First-principles data

We ran r2SCAN+rVV10 on K16ZrSi7Se8S16 (Cm) and found that its density is 2.51 g/cm³, its signed distance to the hull of all other phases (positive above) is 19 meV/atom and its cohesive energy (E<sub>coh</sub>) is 3.89 eV/atom. We ran r²SCAN on the (10-11) surface of rhombohedral Au<sub>8</sub>Zn<sub>2</sub>Sb (R-3c) and found that its specific surface energy is 0.65 J m-2. When monoclinic Pb<sub>5</sub>S<sub>2</sub>Br<sub>6</sub> (C2/m) is calculated with HSE, the calculated energy gap is 2.43 eV. When monoclinic ordered AuGaTe<sub>1.5</sub>Se<sub>0.5</sub> (C2) is calculated with HSE, the calculated minimum direct energy gap is 0.24 eV and the bandgap calculated with spin–orbit coupling (SOC) is 0.10 eV. We ran r2SCAN+rVV10 on orthorhombic ScPt<sub>2</sub>Si (Cmcm) and found that its average volume per atom is 15.7 Å^3/atom. We ran r²SCAN on tetragonal Fe<sub>3</sub>Pd<sub>8</sub> (I4/mmm) and found that its density is 10.76 g/cm³, its signed distance to the hull of all other phases (positive above) is 16 meV/atom, its cohesive energy (E<sub>coh</sub>) is 4.39 eV/atom and its DOS at the Fermi level is 0.60 per eV per atom. When the (001) surface of HfZr3O8 (P1) is calculated with r²SCAN, the specific surface energy is 1.59 J m-2. We ran HSE on cubic La<sub>2</sub>Zr<sub>2</sub>O<sub>7</sub> (Fd-3m) and found that its calculated minimum direct energy gap is 5.60 eV and its bandgap calculated with spin–orbit coupling (SOC) is 5.57 eV.